DFT results

With DFT (PBEsol), we obtain for Al-site P at the [1-10] symmetric tilt Σ3 (112) grain boundary in CsCl-type RuAl (1 solute atom per 0.87 nm²) (remark: not checked against measurements) a minimum segregation energy over all sites, relative to a substitutional site in bulk RuAl (negative if bound) of 0.06 eV.